Relaxed structures from a DFT study of the asymmetric 61.9° grain boundary (1 -5 5)/(-7 -1 1) (Σ17) in fcc Ag

They can include metastable forms and reference structures, such as a clean host or a free molecule. Learned potentials proposed many of the starting structures, and made any amorphous part.

A form of the boundary (Ag154), relaxed in r2SCAN:
154
Lattice="8.7081 0 0.0009 1.4514 10.3647 -0.0126 -0.0121 -5.246 30.0169" pbc="T T T"
Ag 4.354 0 0
Ag 7.258 0 0.003
Ag 2.905 10.328 -0.01
Ag 1.452 4.057 0.566
Ag 4.354 4.057 0.567
Ag 7.256 4.057 0.568
Ag 1.451 8.142 1.159
Ag 4.354 8.142 1.158
Ag 7.256 8.145 1.16
Ag 2.903 1.812 1.717
Ag 5.805 1.81 1.723
Ag 8.706 1.814 1.72
Ag 2.902 5.9 2.289
Ag 5.804 5.9 2.292
Ag 8.708 5.9 2.288
Ag 1.45 -0.4 2.892
Ag 4.349 -0.4 2.907
Ag 7.258 -0.399 2.91
Ag 1.451 3.628 3.416
Ag 4.352 3.624 3.418
Ag 7.253 3.632 3.422
Ag 1.445 7.759 4.031
Ag 4.357 7.757 4.031
Ag 7.255 7.768 4.018
Ag 2.905 1.396 4.62
Ag 5.802 1.384 4.625
Ag 8.702 1.398 4.62
Ag 2.9 5.458 5.107
Ag 5.786 5.453 5.115
Ag 8.722 5.46 5.109
Ag 1.447 -0.785 5.827
Ag 4.351 -0.801 5.949
Ag 7.255 -0.797 5.954
Ag 1.454 3.275 6.289
Ag 4.33 3.271 6.293
Ag 7.266 3.27 6.283
Ag 7.255 7.206 6.741
Ag 1.504 7.25 6.82
Ag 4.293 7.251 6.821
Ag 2.847 1.159 7.525
Ag 5.8 1.22 7.485
Ag 8.755 1.171 7.528
Ag 5.794 4.945 8.049
Ag 8.713 4.941 8.055
Ag 2.896 4.999 8.063
Ag 1.442 -1.192 8.678
Ag 5.788 7.616 9.024
Ag 8.72 7.603 9.028
Ag 4.326 -0.077 9.425
Ag 7.278 -0.091 9.416
Ag 1.45 2.829 9.542
Ag 4.336 2.847 9.536
Ag 7.257 2.821 9.541
Ag 7.249 5.633 10.445
Ag 1.48 5.683 10.429
Ag 4.317 5.687 10.421
Ag 0.053 -1.808 11.134
Ag 2.84 -1.801 11.13
Ag 5.801 -1.792 11.204
Ag 8.75 1.044 11.482
Ag 2.856 1.056 11.486
Ag 5.801 1.084 11.541
Ag 2.898 3.805 12.015
Ag 5.79 3.825 12.033
Ag 8.71 3.793 12.011
Ag 2.902 6.667 12.746
Ag 5.786 6.68 12.73
Ag 8.713 6.668 12.723
Ag 1.45 -0.765 13.367
Ag 4.329 -0.752 13.359
Ag 7.271 -0.75 13.355
Ag 1.448 2.034 13.834
Ag 4.342 2.045 13.839
Ag 7.259 2.048 13.837
Ag 1.444 4.819 14.368
Ag 4.347 4.826 14.386
Ag 7.255 4.832 14.36
Ag 1.447 7.723 14.993
Ag 4.35 7.717 15.028
Ag 7.252 7.729 14.97
Ag 2.896 0.249 15.65
Ag 5.803 0.256 15.625
Ag 8.706 0.263 15.642
Ag 2.891 3.034 16.173
Ag 5.809 3.037 16.171
Ag 8.703 3.047 16.176
Ag 8.701 5.846 16.643
Ag 2.88 5.832 16.655
Ag 5.821 5.834 16.652
Ag 1.437 -1.587 17.287
Ag 4.365 -1.598 17.28
Ag 7.249 -1.585 17.264
Ag 1.441 1.289 18
Ag 4.361 1.257 17.977
Ag 7.252 1.277 17.995
Ag 1.401 4.038 18.528
Ag 4.349 3.997 18.469
Ag 7.295 4.026 18.524
Ag 4.35 6.874 18.807
Ag 7.31 6.883 18.88
Ag 10.097 6.889 18.877
Ag 2.902 -0.551 19.565
Ag 5.833 -0.606 19.59
Ag 8.67 -0.602 19.582
Ag 5.814 2.235 20.474
Ag 2.894 2.26 20.47
Ag 8.7 2.253 20.468
Ag 2.873 5.172 20.594
Ag 5.825 5.158 20.586
Ag 1.431 -2.522 20.982
Ag 4.363 -2.534 20.986
Ag 8.708 6.274 21.333
Ag 7.255 0.082 21.947
Ag 1.437 0.141 21.955
Ag 4.356 0.137 21.962
Ag 1.395 3.911 22.483
Ag 4.351 3.861 22.526
Ag 7.304 3.922 22.485
Ag 5.858 -2.169 23.189
Ag 8.647 -2.168 23.19
Ag 2.896 -2.125 23.269
Ag 2.884 1.812 23.728
Ag 5.821 1.811 23.717
Ag 8.696 1.806 23.722
Ag 2.895 5.878 24.057
Ag 5.799 5.883 24.062
Ag 8.703 5.867 24.184
Ag 1.429 -0.378 24.902
Ag 4.365 -0.371 24.895
Ag 7.251 -0.377 24.903
Ag 1.449 3.684 25.39
Ag 4.349 3.698 25.386
Ag 7.246 3.685 25.39
Ag 2.896 -2.686 25.992
Ag 5.793 -2.675 25.979
Ag 8.706 -2.678 25.979
Ag 2.897 1.45 26.589
Ag 5.798 1.457 26.592
Ag 8.7 1.453 26.594
Ag 2.893 5.481 27.1
Ag 5.802 5.482 27.103
Ag 8.7 5.481 27.119
Ag 1.443 -0.818 27.722
Ag 4.347 -0.818 27.719
Ag 7.248 -0.818 27.721
Ag 1.445 3.267 28.29
Ag 4.345 3.272 28.288
Ag 7.248 3.269 28.293
Ag 2.895 -3.063 28.851
Ag 5.796 -3.06 28.853
Ag 8.7 -3.06 28.851
Ag 2.895 1.024 29.442
Ag 5.797 1.024 29.443
Ag 8.699 1.025 29.444

A form of the boundary (Ag158), relaxed in r2SCAN:
158
Lattice="8.7081 0 -0.001 1.4514 10.3647 -0.0022 -0.018 -0.8671 30.7503" pbc="T T T"
Ag 3.628 7.217 0.286
Ag 6.531 7.22 0.282
Ag 9.433 7.219 0.284
Ag 2.176 0.915 0.88
Ag 5.08 0.919 0.858
Ag 7.981 0.92 0.858
Ag 2.174 4.97 1.435
Ag 5.079 4.969 1.431
Ag 7.981 4.971 1.43
Ag 2.179 9.056 2.014
Ag 5.073 9.056 2.015
Ag 7.981 9.054 1.999
Ag 0.729 2.742 2.6
Ag 3.619 2.741 2.6
Ag 6.527 2.744 2.607
Ag 3.624 6.787 3.138
Ag 6.526 6.799 3.134
Ag 9.431 6.798 3.14
Ag 5.08 0.542 3.728
Ag 7.972 0.545 3.725
Ag 2.173 0.531 3.798
Ag 5.079 4.544 4.307
Ag 7.971 4.547 4.303
Ag 2.172 4.554 4.328
Ag 2.197 8.634 4.843
Ag 5.045 8.625 4.847
Ag 7.978 8.634 4.841
Ag 0.727 2.371 5.517
Ag 3.613 2.366 5.517
Ag 6.524 2.344 5.657
Ag 3.595 6.392 6.002
Ag 6.517 6.399 5.976
Ag 9.453 6.395 5.989
Ag 4.981 0.047 6.5
Ag 8.064 0.053 6.497
Ag 2.169 0.127 6.796
Ag 5.015 4.323 7.185
Ag 8.027 4.33 7.181
Ag 2.169 4.216 7.355
Ag 5.073 8.148 7.693
Ag 7.97 8.103 7.687
Ag 2.163 8.166 7.696
Ag 0.601 2.03 8.347
Ag 3.734 2.024 8.346
Ag 6.525 0.362 8.661
Ag 6.524 3.007 9.002
Ag 3.623 6.037 9.106
Ag 6.516 5.974 9.131
Ag 9.418 6.011 9.113
Ag 6.478 8.831 10.027
Ag 9.466 8.829 10.036
Ag 3.618 8.897 9.968
Ag 2.167 1.252 10.56
Ag 5.006 1.306 10.725
Ag 8.039 1.301 10.728
Ag 2.171 4.056 10.699
Ag 4.993 4.182 10.978
Ag 8.046 4.175 10.983
Ag 2.177 6.873 11.518
Ag 7.97 6.94 11.562
Ag 5.051 6.95 11.558
Ag 2.189 9.789 12.305
Ag 5.048 9.808 12.31
Ag 7.971 9.812 12.297
Ag 0.755 2.36 12.843
Ag 3.581 2.363 12.844
Ag 6.521 2.377 12.851
Ag 3.599 5.134 13.299
Ag 9.446 5.133 13.289
Ag 6.515 5.155 13.3
Ag 3.611 7.934 13.92
Ag 9.432 7.943 13.893
Ag 6.515 7.96 13.905
Ag 5.066 0.508 14.547
Ag 7.979 0.505 14.543
Ag 2.163 0.49 14.577
Ag 2.165 3.349 15.14
Ag 5.065 3.357 15.116
Ag 7.979 3.36 15.113
Ag 2.159 6.132 15.637
Ag 5.073 6.135 15.634
Ag 7.974 6.143 15.61
Ag 2.159 8.987 16.207
Ag 5.072 8.984 16.203
Ag 7.975 9.002 16.173
Ag 3.623 1.532 16.845
Ag 6.527 1.557 16.83
Ag 0.706 1.548 16.858
Ag 3.623 4.336 17.45
Ag 0.692 4.358 17.461
Ag 6.539 4.357 17.451
Ag 3.617 7.114 17.899
Ag 6.558 7.128 17.906
Ag 9.383 7.132 17.907
Ag 5.091 -0.316 18.44
Ag 7.949 -0.298 18.445
Ag 2.167 -0.32 18.453
Ag 5.087 2.541 19.192
Ag 2.168 2.551 19.188
Ag 7.962 2.619 19.232
Ag 2.092 5.317 19.767
Ag 5.145 5.309 19.772
Ag 2.099 8.191 20.022
Ag 5.132 8.186 20.025
Ag 7.967 5.436 20.052
Ag 7.971 8.239 20.19
Ag 0.672 0.662 20.714
Ag 3.66 0.661 20.723
Ag 6.521 0.595 20.783
Ag 0.72 3.48 21.637
Ag 3.622 3.518 21.619
Ag 6.516 3.455 21.644
Ag 3.614 6.484 21.748
Ag 3.613 9.129 22.089
Ag 6.404 7.467 22.404
Ag 9.537 7.462 22.403
Ag 5.065 1.344 23.058
Ag 7.975 1.325 23.054
Ag 2.168 1.388 23.063
Ag 7.969 5.276 23.396
Ag 2.111 5.161 23.569
Ag 5.123 5.169 23.565
Ag 7.969 9.365 23.954
Ag 5.157 9.444 24.25
Ag 2.074 9.439 24.253
Ag 6.543 3.099 24.748
Ag 0.685 3.097 24.761
Ag 3.621 3.093 24.774
Ag 3.614 7.147 25.094
Ag 6.525 7.125 25.233
Ag 9.411 7.121 25.233
Ag 2.161 0.858 25.91
Ag 5.093 0.866 25.903
Ag 7.942 0.858 25.908
Ag 2.167 4.944 26.447
Ag 5.059 4.948 26.444
Ag 7.966 4.938 26.422
Ag 2.166 8.946 27.025
Ag 5.058 8.949 27.022
Ag 7.965 8.961 26.952
Ag 0.707 2.694 27.61
Ag 3.612 2.693 27.616
Ag 6.514 2.705 27.612
Ag 3.611 6.748 28.143
Ag 9.409 6.749 28.15
Ag 6.519 6.751 28.15
Ag 5.065 0.436 28.735
Ag 7.959 0.435 28.736
Ag 2.157 0.437 28.752
Ag 2.157 4.521 29.32
Ag 5.059 4.523 29.319
Ag 7.964 4.521 29.315
Ag 2.158 8.571 29.892
Ag 5.058 8.573 29.892
Ag 7.963 8.577 29.87
Ag 0.705 2.272 30.466
Ag 3.607 2.272 30.469
Ag 6.51 2.274 30.464
